First-principles data

| crystal | symmetry | system | method | calculated energy band gap [eV] |
|---|---|---|---|---|
| AuPt<sub>2</sub>Ni<sub>2</sub>Sc | Imm2, orthorhombic | +1.6% biaxial strain in the (001) plane | HSE06 | 0.00 |